Crystal  Space group  Case  Method  Remark  Result
Mn4CoTe6  R-3, no. 148  -  DFT-r2SCAN  doubtful  formation enthalpy -0.39 eV/atom
Sr2Ca  I4/mmm  (110) surface, 8.7 Å film  DFT-r2SCAN  -  WF 2.57 eV
Al8As7Sb  Cm, no. 8  neutral Al-on-As antisite defect (site 4 of 7), 32-atom cell  MS-B86bl  doubtful: the moment doesn't fit the electron count, so bands are partly filled on this k-mesh  net spin magnetisation per cell 1.226 μ_B; largest local magnetic moment (spin contribution) 0.098 μ_B
ZrTiSe3Te  P3m1  -  HSE06+D3(BJ)  doubtful  density of states within about 0.4 eV of the Fermi energy 0.166 states/eV per atom
MgGeSbAs  I212121, no. 24  -  mBEEF  -  hole effective mass (harmonic mean over directions) 0.163 m₀
Ag2SiSeTe2  Cmc21, no. 36  -  DFT-r2SCAN  -  V/N 28.4 Å3/atom
ScZrTiAl  P4/nmm, no. 129  -  DFT-PBEsol  -  bulk modulus K 92 GPa
CuCo2As2O8  P-1  (001) surface, 12.4 Å film  DFT-HSE06  -  ionisation energy 8.02 eV
(110) Ni2CuAl surface  Pmmm, no. 47  8.2 Å film  DFT-r2SCAN  -  density of states within about 0.2 eV of the Fermi energy 0.414 states/eV per atom
(100) Sr4BiTe2Br surface  I4/mmm, no. 139  9.9 Å film  DFT-HSE06  -  theoretical band gap Eg 1.68 eV
C15 TaCr2  -  Nb substitutional on Cr, 1 in 16  optB86b-vdW  doubtful: it includes the strain energy of another functional's geometry  ΔE_sub 0.76 eV
Li2HfCl6  -  2D sheet  HSE12s  -  theoretical largest spacing between adjacent energy levels near the Fermi level 5.865 eV; theoretical gap between the highest occupied and lowest unoccupied levels 5.865 eV
(001) AuAlS2 surface  C2/c, no. 15  11.7 Å film  r²SCAN+SOC  -  EA 3.86 eV
BaYAgS2Se  Cmcm  neutral Ba vacancy, 36-atom cell, from the pure elements  DFT-PBEsol  -  E_f 5.92 eV
Sr4TiCoO8  Cmmm, no. 65  -  r²SCAN+rVV10  -  largest local magnetic moment (spin contribution) 0.831 μ_B
MgMn2F6  R-3, no. 148  -  TM  -  electron effective mass m* 0.57 m₀
Ga3AlP3Sb  P3m1, no. 156  Ni substitutional on Ga (site 2 of 6), 1 in 18  DFT-PBEsol  doubtful: the cell isn't fully relaxed  ΔE_sub -0.01 eV
Zr5Ti3N8  P2/m, no. 10  neutral Ti-on-Zr antisite defect (site 3 of 3), 32-atom cell  DFT (LDA)  -  density of states within about 0.4 eV of the Fermi energy 0.393 states/eV per atom
In4Ga3As4Sb3  R3m, no. 160  Te substitutional on As (next to 4 Ga), 8.33% Te  N12  -  theoretical gap between the highest occupied and lowest unoccupied levels 0.000 eV
SrBPO5  P3121, no. 152  neutral vacant O site (next to 1 P), 24-atom cell, from the pure elements  WC  doubtful: it includes the strain energy of another functional's geometry  E_f 4.22 eV
Pb2Sn3HgS6  P1, no. 1  neutral Hg-on-Pb antisite defect (site 2 of 2), 36-atom cell  SCAN+rVV10  -  theoretical largest spacing between adjacent energy levels near the Fermi level 0.503 eV; theoretical gap between the highest occupied and lowest unoccupied levels 0.503 eV
(101) K2MnCl4Br2 surface  I4/mmm, no. 139  22.6 Å film  HISS  doubtful: it includes the strain energy of another functional's geometry  E_surf 0.06 J/m2
In2Te5(I)  Cc  Si substituting for In (site 2 of 2), 25% Si  r²SCAN+rVV10  -  theoretical gap between the highest occupied and lowest unoccupied levels 0.000 eV
NiAs-type MgSe  -  neutral native Se interstitial, 36-atom cell, Se-rich  DFT-PBEsol  -  E_f 2.26 eV